Calculated properties

We ran optB88-vdW//r²SCAN+rVV10 on the reaction N-H* + MoO2Cl2 → N-MoO2Cl* + HCl at a full inhibitor layer of pinacolborane (bound by HBpin + H* → BC6H12O2* + H2; 1.7 per nm²) on a-Si3N4 with an areal density of 4.3 per nm² for NH2 and 4.3 per nm² for NH (1.16 nm² of surface per supercell) (remark: not checked against measurements; an unconfirmed saddle; its edge-sharing tetrahedra may be unusually reactive; one patch of a glass that a learned potential made; the slab has a lower form) and found that its transition-state energy referenced to the reactants at infinite separation is 0.24 eV and its transition-state energy relative to the adsorbed state is 1.12 eV.
We ran optB88-vdW//r²SCAN+rVV10 on the reaction [C4H9N]H* + HfCl4 → [C4H9N]HfCl3* + HCl at a full inhibitor layer of butylamine (bound by BuNH2 → C4H10N* + ½ H2; 6.1 per nm²), less one molecule per cell, on clean W(110) (1.48 nm² of surface per supercell) (remark: not checked against measurements; from a constrained structure, not a true saddle; the top may be a constrained point on the way into the layer) and found that its transition-state energy referenced to the reactants at infinite separation is 1.65 eV.
We ran rev-vdW-DF2//r²SCAN+rVV10 on the reaction O-[C8H11O2Si]* + Ru(EtCp)2 → O-Ru(EtCp)* + [C8H11O2Si]EtCp (Ru(EtCp)2 = bis(ethylcyclopentadienyl)ruthenium) at a full inhibitor layer of trimethoxy(phenyl)silane (bound by SiPh(OMe)3 + H* → SiC8H11O2* + CH4O; 2.1 per nm²) on a-SiO2 with an OH site density of 4.1 sites/nm² (1.45 nm² of surface per supercell) (remark: not checked against measurements; a higher saddle may lie on the way; from a constrained structure, not a true saddle; one patch of a glass that a learned potential made; the slab has a lower form) and found that its transition-state energy referenced to the reactants at infinite separation is 3.24 eV and its transition-state energy relative to the adsorbed state is 3.86 eV.
When the reaction Si-O + H2 → Si-H + H-O of one molecule with one Si-O bond in amorphous-phase HfSiO4 (lowest value found among bonds of this type) is calculated with rev-vdW-DF2 on r²SCAN+rVV10 geometries (remark: barely checked against measurements; a learned potential made the glass; probably about 0.2 eV too low, to judge by coupled cluster on molecules; the search is unsure in glasses with a metal; the attacked bond doesn't fully break), the E(TS) − E(free molecule) − E(empty glass) is 1.44 eV.